formula  space group  system  functional  remark  result
Cs2O8PbS2  #166  -  DFT (LDA)  -  volume 15.7 Å³ per atom
Ag2B2SSeTe2  #5  -  TPSS  doubtful: the cell and its end members may not have kept one structure  energy of mixing from Ag2B2S3Se and Ag2B2Te3Se in the C2 structure 0.135 meV/atom
Ba4C2CuLiO10  #121  +1.5% uniaxial deformation along [100]  PET-OMAD-S+D3(BJ) (machine-learned potential)  without LO-TO splitting  top optical phonon 1429 cm⁻¹
CdZn2STe2  I-4m2  -1.5% uniaxial strain along [001]  hybrid DFT (HSE06)  -  mean transverse strain 0.568 %
AcK2SbTe4  #10  -  DFT (r2SCAN)  -  lattice constant a 8.129 Å; lattice constant b 4.681 Å; lattice constant c 8.644 Å; density 4.983 g/cm³; mean distance to the nearest neighbour 3.276 Å; β of the conventional cell 108.2 °
Cl4CsK2Tl  #10  -  MACE-MPA-0 (machine-learned potential)  -  volume 36.0 Å³ per atom
Cu2ZnSiSSe3  Cm  +0.8% biaxial strain in the (001) plane  r²SCAN+D3(BJ)  -  energy relative to the unstrained cell 0.727 meV/atom; mean in-plane stress, positive in tension 0.728 GPa
OTe5Zn6  #6  -  r²SCAN+D4  doubtful: it includes the strain energy of another functional's geometry  energy of formation -0.58 eV per atom
AsIn7P3Sb3  #160  -  DFT (PBEsol)  -  shear modulus (Hill average) 23.67 GPa; Young's modulus (Hill average) 61.68 GPa; elastic constant C11 86.86 GPa; elastic constant C12 37.13 GPa; elastic constant C13 30.56 GPa; elastic constant C33 98.59 GPa
GaLaSe2  #11  -  DFT (PBEsol)  -  mean electron mass 0.41 electron masses
BaGeSnZn2  #44  -  PET-MAD-S 1.6 (machine-learned potential)  doubtful: the cell is unstable against strain in DFT  shear modulus (Hill average) 26.42 GPa; Young's modulus (Hill average) 66.96 GPa; Poisson's ratio (Hill average) 0.267; longitudinal speed of sound in a polycrystal 3.596 km/s; transverse speed of sound in a polycrystal 2.026 km/s; elastic Debye temperature 233.6 K
ZrTiVS6  P3m1  -  PBEsol+SOC  -  density of states within about 0.2 eV of the Fermi level 0.251 states/eV per atom; largest spin moment on one atom 1.096 μB; largest orbital moment on one atom, in size 0.012 μB